First-principles data

| Compound | Space group | Case | Method | Result |
|---|---|---|---|---|
| Bi1 Sb1 Se3 | R3m | ε_[11-20] = -1.5%, uniaxial | PBE+D3(BJ) | energy relative to the unstrained cell 1.265 meV/atom; uniaxial stress, positive in tension -0.981 GPa |
| Mn1 Te2 Zn1 | R-3m | ε_[0001] = +2.4%, uniaxial | WC | density of states within about 0.2 eV of the Fermi level 0.495 states/eV per atom; mean Fermi velocity 4.932 10⁵ m/s; spin polarisation near the Fermi level -2.25 %; largest spin moment on one atom 3.431 μB |
| Hg1 Na1 Sc2 Te4 | P4/mmm | - | PET-OMAD-S (machine-learned potential) | elastic constant C44 13.64 GPa; Poisson's ratio (Hill average) 0.320; longitudinal speed of sound in a polycrystal 3.624 km/s; transverse speed of sound in a polycrystal 1.865 km/s; elastic Debye temperature 208.8 K |
| Ni2GeSi | Pmm2 | - | PET-OMat-S (machine-learned potential) | lowest optical phonon at the zone centre (negative if imaginary) 139.7 cm⁻¹ |
| Cd7NiO8 | Cm | - | r²SCAN | largest spin moment on one atom 1.690 μB |
| Cd1 In2 O6 Sn1 | P-6m2 | - | GGA-PBE | volume 14.4 Å³ per atom |
| Ca1 F4 Sr1 | R-3m | (0001) biaxial strain, ε = +1.5% | GGA-PBEsol | lowest optical phonon at the zone centre (negative if imaginary) 112.9 cm⁻¹ |
| Ge3 Se2 Sn1 Te2 | Pm | - | rev-vdW-DF2 | volume 26.7 Å³ per atom |
| B2 NiMn | - | - | GGA-PBEsol | density of states within about 0.2 eV of the Fermi level 0.775 states/eV per atom; mean Fermi velocity 3.461 10⁵ m/s; spin polarisation near the Fermi level -63.57 %; largest spin moment on one atom 3.329 μB |
| O5 Sb1 Ta1 | Cmcm | - | optB86b-vdW+U | mean electron mass 0.47 electron masses |
| Bi1 Cu1 O2 | Immm | - | PET-MAD-S 1.6 (machine-learned potential) | volume 16.3 Å³ per atom |
| Mg2 Pd1 Zn1 | P4/mmm | ε_[110] = -3%, uniaxial | GGA-PBEsol | lattice constant a 3.142 Å; lattice constant c 6.566 Å; density 5.647 g/cm³; mean distance to the nearest neighbour 2.720 Å; shortest distance from Zn to its first shell of neighbours 2.801 Å; longest distance from Zn to its first shell of neighbours 3.283 Å |